Calculated properties

* CuScS2 (copper scandium sulfide) [C2/m, #12], calculated at 600 K: r²SCAN cubic force at classical thermal amplitudes (% of harmonic) 30, four-phonon percentage of the total scattering rate of heat-carrying phonons 21, coherence contribution to lattice thermal conductivity in percent 18
* calcium zinc oxysulfide (CaZnOS) [Cmc2_1, #36], calculated at 300 K: r²SCAN cubic force at classical thermal amplitudes (% of harmonic) 21, four-phonon percentage of the total scattering rate of heat-carrying phonons 6, coherence contribution to lattice thermal conductivity in percent 2
* BiCdSe2Br [Pnma], at 300 K: r2SCAN+rVV10 cubic force at classical thermal amplitudes (% of harmonic) 20, four-phonon percentage of the total scattering rate of heat-carrying phonons 9, coherence contribution to lattice thermal conductivity in percent 25
* triclinic nickel(II) metavanadate, calculated at 600 K: r2SCAN+U cubic force at classical thermal amplitudes (% of harmonic) 21, four-phonon percentage of the total scattering rate of heat-carrying phonons 11, coherence contribution to lattice thermal conductivity in percent 25
* Bi2NiAlO6 (bismuth nickel aluminum oxide) [R3, #146], calculated at 300 K: r2SCAN+U cubic force at classical thermal amplitudes (% of harmonic) 16, four-phonon percentage of the total scattering rate of heat-carrying phonons 6, coherence contribution to lattice thermal conductivity in percent 8
* Sc2SeO6 [P321, #150], calculated at 600 K: r²SCAN cubic force at classical thermal amplitudes (% of harmonic) 17, four-phonon percentage of the total scattering rate of heat-carrying phonons 7, coherence contribution to lattice thermal conductivity in percent 28
* Ba2Ca2As2O [I4/mmm, #139], calculated at 600 K: r2SCAN+rVV10 cubic force at classical thermal amplitudes (% of harmonic) 22, four-phonon percentage of the total scattering rate of heat-carrying phonons 13, coherence contribution to lattice thermal conductivity in percent 8
* alpha-wolfram, calculated at 300 K: r²SCAN cubic force at classical thermal amplitudes (% of harmonic) 8, four-phonon percentage of the total scattering rate of heat-carrying phonons 12, coherence contribution to lattice thermal conductivity in percent 0.00
* SrIn2As2 (strontium indium arsenide) [P6_3/mmc, #194], calculated at 300 K: r2SCAN+rVV10 cubic force at classical thermal amplitudes (% of harmonic) 19, four-phonon percentage of the total scattering rate of heat-carrying phonons 7, coherence contribution to lattice thermal conductivity in percent 2
* Ba6Te5Se [C2/m], at 300 K: r2SCAN+rVV10 cubic force at classical thermal amplitudes (% of harmonic) 20, four-phonon percentage of the total scattering rate of heat-carrying phonons 14
* ZnIn2TeS3 [P2/m, #10], calculated at 600 K: r2SCAN+rVV10 cubic force at classical thermal amplitudes (% of harmonic) 28, four-phonon percentage of the total scattering rate of heat-carrying phonons 16, coherence contribution to lattice thermal conductivity in percent 9
* CaCuP2O7 [P2_1/c, #14], calculated at 600 K: r²SCAN cubic force at classical thermal amplitudes (% of harmonic) 20, four-phonon percentage of the total scattering rate of heat-carrying phonons 13, coherence contribution to lattice thermal conductivity in percent 41